Compound, Space group, Theory, Result
alpha-BaZrF₆, -, DFT (r2SCAN), barium 5p occupation number per atom 6.0; occupied Ba 5p band center relative to the valence band maximum -8.23 eV; zirconium 4d occupation number per atom 1.5; occupied Zr 4d band center relative to the valence band maximum -2.57 eV; fluorine 2p occupation number per atom 5.6; occupied F 2p band center relative to the valence band maximum -1.36 eV
Tl3VF6, R-3m, r²SCAN+U, thallium 6s occupation number per atom 1.8; occupied Tl 6s band center relative to the valence band maximum -3.86 eV; thallium 6p occupation number per atom 0.4; occupied Tl 6p band center relative to the valence band maximum -4.81 eV; vanadium 3d occupation number per atom 2.9; occupied V 3d band center relative to the valence band maximum -2.28 eV
Mg₂Ga, "Pnma, orthorhombic", DFT (r2SCAN), gallium 4s occupation number per atom 1.6; mean energy of the filled gallium 4s states measured from the Fermi level -6.32 eV; gallium 4p occupation number per atom 3.5; mean energy of the filled gallium 4p states measured from the Fermi level -2.49 eV
Sc₅RuGa₄, "P4/mmm, tetragonal", DFT (r2SCAN), gallium 4p occupation number per atom 2.4; mean energy of the filled gallium 4p states measured from the Fermi level -2.59 eV
UCuAsN, "P4/nmm, tetragonal", DFT (r2SCAN), arsenic 4s occupation number per atom 1.5; mean energy of the filled arsenic 4s states measured from the Fermi level -11.46 eV; arsenic 4p occupation number per atom 3.8; mean energy of the filled arsenic 4p states measured from the Fermi level -3.46 eV; nitrogen 2p occupation number per atom 3.6; mean energy of the filled nitrogen 2p states measured from the Fermi level -4.04 eV
ZnMnIn₂O₆, "R3, rhombohedral", r²SCAN+U, indium 5p occupation number per atom 0.7; occupied In 5p band center relative to the valence band maximum -3.29 eV; oxygen 2p occupation number per atom 5.0; occupied O 2p band center relative to the valence band maximum -2.38 eV
Ba₃CuTa₂O₉, "C2/m, monoclinic", r²SCAN+U, barium 5p occupation number per atom 5.9; occupied Ba 5p band center relative to the valence band maximum -10.42 eV; copper 3d occupation number per atom 9.2; occupied Cu 3d band center relative to the valence band maximum -3.23 eV; tantalum 5d occupation number per atom 2.5; occupied Ta 5d band center relative to the valence band maximum -3.41 eV
Ca₂Au₃, "Cmcm, orthorhombic", DFT (r2SCAN), gold 5d occupation number per atom 9.8; mean energy of the filled gold 5d states measured from the Fermi level -4.57 eV
NaPuO(PO4), C2/c, r²SCAN+U, oxygen 2p occupation number per atom 4.9; occupied O 2p band center relative to the valence band maximum -3.54 eV
Pt(NH₃)₂(OH)Cl·H₂O, "P2₁/c, monoclinic", r²SCAN+rVV10, oxygen 2p occupation number per atom 5.0; occupied O 2p band center relative to the valence band maximum -4.34 eV; chlorine 3p occupation number per atom 5.5; occupied Cl 3p band center relative to the valence band maximum -2.76 eV
AuSn₂Bi, "Cmcm, orthorhombic", r²SCAN+rVV10, bismuth 6s occupation number per atom 1.8; mean energy of the filled bismuth 6s states measured from the Fermi level -10.90 eV; bismuth 6p occupation number per atom 3.1; mean energy of the filled bismuth 6p states measured from the Fermi level -2.63 eV
Ba₂MgAu₃Sn₄, "P4̄m2, tetragonal", DFT (r2SCAN), barium 5p occupation number per atom 6.0; mean energy of the filled barium 5p states measured from the Fermi level -13.71 eV; gold 5d occupation number per atom 9.7; mean energy of the filled gold 5d states measured from the Fermi level -4.79 eV; tin 5s occupation number per atom 1.7; mean energy of the filled tin 5s states measured from the Fermi level -7.21 eV
C16H12N2O4PbS, P-1, r²SCAN+rVV10, nitrogen 2p occupation number per atom 3.5; occupied N 2p band center relative to the valence band maximum -4.69 eV; hydrogen 1s occupation number per atom 0.7; occupied H 1s band center relative to the valence band maximum -6.13 eV; lead 6s occupation number per atom 1.9; occupied Pb 6s band center relative to the valence band maximum -5.54 eV
Mg₂TiPd₃, "P4/mmm, tetragonal", DFT (r2SCAN), titanium 3d occupation number per atom 2.8; mean energy of the filled titanium 3d states measured from the Fermi level -2.50 eV; palladium 4d occupation number per atom 9.5; mean energy of the filled palladium 4d states measured from the Fermi level -3.59 eV
RbAg₂SbS₄, "P3₂21, trigonal", r²SCAN+rVV10, rubidium 4p occupation number per atom 6.0; occupied Rb 4p band center relative to the valence band maximum -10.26 eV; silver 4d occupation number per atom 9.8; occupied Ag 4d band center relative to the valence band maximum -3.14 eV; antimony 5s occupation number per atom 1.4; occupied Sb 5s band center relative to the valence band maximum -11.07 eV
VNi₂Al₅, "I4/mmm, tetragonal", DFT (r2SCAN), vanadium 3d occupation number per atom 4.2; mean energy of the filled vanadium 3d states measured from the Fermi level -1.89 eV; nickel 3d occupation number per atom 9.0; mean energy of the filled nickel 3d states measured from the Fermi level -2.69 eV; aluminum 3p occupation number per atom 2.3; mean energy of the filled aluminum 3p states measured from the Fermi level -4.57 eV
Ba₄In₃Sn, "Pmm2, orthorhombic", DFT (r2SCAN), tin 5s occupation number per atom 1.6; mean energy of the filled tin 5s states measured from the Fermi level -6.75 eV; tin 5p occupation number per atom 3.7; mean energy of the filled tin 5p states measured from the Fermi level -1.36 eV
C8H12ClN3O3S, P21, r²SCAN+rVV10, carbon 2p occupation number per atom 2.5; occupied C 2p band center relative to the valence band maximum -6.02 eV; hydrogen 1s occupation number per atom 0.6; occupied H 1s band center relative to the valence band maximum -6.40 eV; oxygen 2p occupation number per atom 4.6; occupied O 2p band center relative to the valence band maximum -4.02 eV
Sr₂Pd₆BiSb, "C2/m, monoclinic", DFT (r2SCAN), palladium 4d occupation number per atom 9.5; mean energy of the filled palladium 4d states measured from the Fermi level -2.74 eV; bismuth 6s occupation number per atom 1.7; mean energy of the filled bismuth 6s states measured from the Fermi level -11.72 eV; bismuth 6p occupation number per atom 3.7; mean energy of the filled bismuth 6p states measured from the Fermi level -3.18 eV
AgAu₅Al₄, "Immm, orthorhombic", DFT (r2SCAN), silver 4d occupation number per atom 9.9; mean energy of the filled silver 4d states measured from the Fermi level -4.78 eV; gold 5d occupation number per atom 9.6; mean energy of the filled gold 5d states measured from the Fermi level -5.31 eV; aluminum 3p occupation number per atom 2.3; mean energy of the filled aluminum 3p states measured from the Fermi level -4.06 eV
Cs₂RbCrCl₆, "Fm3̄m, cubic", r²SCAN+U+rVV10, chlorine 3p occupation number per atom 5.6; occupied Cl 3p band center relative to the valence band maximum -1.25 eV
Mg₃WN₄, "Pmn2₁, orthorhombic", DFT (r2SCAN), tungsten 5d occupation number per atom 3.5; occupied W 5d band center relative to the valence band maximum -3.31 eV; nitrogen 2p occupation number per atom 4.6; occupied N 2p band center relative to the valence band maximum -1.86 eV
Cm(HF)(BF₄)₂F, "P2₁/m, monoclinic", DFT (r2SCAN), Cm 6d orbital occupancy per atom 0.9; center of gravity of occupied Cm 6d states relative to the valence band edge E_v -4.37 eV; Cm 5f orbital occupancy per atom 7.1; center of gravity of occupied Cm 5f states relative to the valence band edge E_v -0.17 eV; boron 2p occupation number per atom 0.8; occupied B 2p band center relative to the valence band maximum -6.15 eV
wulfenite (PbMoO4), I41/a, DFT (r2SCAN), lead 6s occupation number per atom 1.9; occupied Pb 6s band center relative to the valence band maximum -5.16 eV; lead 6p occupation number per atom 0.8; occupied Pb 6p band center relative to the valence band maximum -3.71 eV; molybdenum 4d occupation number per atom 3.4; occupied Mo 4d band center relative to the valence band maximum -4.26 eV
BaSi2-type BaGe₂, -, DFT (r2SCAN), barium 5p occupation number per atom 6.0; occupied Ba 5p band center relative to the valence band maximum -13.59 eV; germanium 4s occupation number per atom 1.6; occupied Ge 4s band center relative to the valence band maximum -7.33 eV; germanium 4p occupation number per atom 3.1; occupied Ge 4p band center relative to the valence band maximum -2.11 eV
Zr5C4O, Immm, DFT (r2SCAN), zirconium 4d occupation number per atom 2.7; mean energy of the filled zirconium 4d states measured from the Fermi level -3.95 eV; carbon 2p occupation number per atom 3.3; mean energy of the filled carbon 2p states measured from the Fermi level -3.31 eV; oxygen 2p occupation number per atom 4.9; mean energy of the filled oxygen 2p states measured from the Fermi level -6.64 eV
Ba2Al2Bi3, C2/m, r²SCAN+rVV10, barium 5p occupation number per atom 6.0; mean energy of the filled barium 5p states measured from the Fermi level -14.15 eV; aluminum 3p occupation number per atom 1.9; bismuth 6s occupation number per atom 1.7; mean energy of the filled bismuth 6s states measured from the Fermi level -10.97 eV; bismuth 6p occupation number per atom 4.0
C₈H₁₈N₈O₄S₂, "P2₁/c, monoclinic", r²SCAN+rVV10, carbon 2p occupation number per atom 2.1; occupied C 2p band center relative to the valence band maximum -5.72 eV; hydrogen 1s occupation number per atom 0.5; occupied H 1s band center relative to the valence band maximum -7.17 eV; oxygen 2p occupation number per atom 4.7; occupied O 2p band center relative to the valence band maximum -3.07 eV
CaRuIrB₂, "I4̄m2, tetragonal", DFT (r2SCAN), ruthenium 4d occupation number per atom 7.4; mean energy of the filled ruthenium 4d states measured from the Fermi level -2.96 eV; iridium 5d occupation number per atom 7.9; mean energy of the filled iridium 5d states measured from the Fermi level -3.84 eV; boron 2p occupation number per atom 2.4; mean energy of the filled boron 2p states measured from the Fermi level -4.06 eV
(NH₄)₂ZnF₄, "P2₁/c, monoclinic", r²SCAN+rVV10, nitrogen 2p occupation number per atom 4.2; occupied N 2p band center relative to the valence band maximum -6.74 eV; hydrogen 1s occupation number per atom 0.4; occupied H 1s band center relative to the valence band maximum -6.89 eV; zinc 3d occupation number per atom 10; occupied Zn 3d band center relative to the valence band maximum -3.19 eV
gamma-ZrH, "P4₂/mmc, tetragonal", DFT (r2SCAN), zirconium 4d occupation number per atom 3.1; mean energy of the filled zirconium 4d states measured from the Fermi level -2.00 eV; hydrogen 1s occupation number per atom 1.1; mean energy of the filled hydrogen 1s states measured from the Fermi level -6.15 eV
Sc₂Rh₅AuB₂, "P4/mbm, tetragonal", DFT (r2SCAN), scandium 3d occupation number per atom 1.7; mean energy of the filled scandium 3d states measured from the Fermi level -2.75 eV; rhodium 4d occupation number per atom 8.3; mean energy of the filled rhodium 4d states measured from the Fermi level -2.91 eV; gold 5d occupation number per atom 9.6; mean energy of the filled gold 5d states measured from the Fermi level -4.51 eV